Calculated properties

compound  case  method  remark  loss of infrared intensity per cell, expressed as that of a single line of equal height [km/mol]
amorphous SiO2 with a surface OH density of 4.1 nm⁻²  loss peak (mostly the O-H stretch of hydrogen-bonded OH bonded to Si) in the infrared difference spectrum (after less before, reacting groups only, field normal to the surface, 20 cm-1 line width) of the step O-H* + O-Ru(C5H5)* → (O)2Ru* + CpH (earlier: RuCp2 binds at O-H and loses Cp as CpH), slab model with a cell area of 1.5 nm²  r2SCAN+rVV10  not checked against measurements; one small patch, and a learned potential made the glass; the product may have lower forms  9.4